We ran DFT-r2SCAN on an ordered alloy with Ga on 1 of 16 Ge sites in Ge in Fd-3m (neutral Ge15Ga cell of symmetry F-43m, in shear on (111) along [11-2], other stresses relaxed) and found that its relative volume change at 1.4% shear strain is 0.0 %, its relative volume change at 3.5% shear strain is 0.0 %, its relative volume change at 7% shear strain is 0.0 %, its relative volume change at 10.5% shear strain is -0.1 %, its relative volume change at 14% shear strain is -0.2 % and its relative volume change at 17.5% shear strain is -0.4 %. We ran r²SCAN ΔSCF on r²SCAN+rVV10 geometries on a surface Ag atom (bonded to H and 9 Ag, and to N of the adsorbate; 0.1 Å above the adsorbate-free surface's top heavy atom) beside the adsorbed product of the step N2H4 → NHNH2* + H* (N2H4 dissociates at a bond to H) on uncovered (111) face of silver (coverage 0.87 per nm²) (remark: the product may have lower forms) and found that its Ag 3d5/2 core-level binding energy relative to E_F (calibrated against one experimental peak) is 368.01 eV, its ΔE_B(Ag 3d5/2) relative to the substrate line is -0.30 eV, its Ag 3d5/2 initial-state shift vs. the substrate line is -0.26 eV and its Ag 3d5/2 final-state shift vs. the substrate line is -0.04 eV.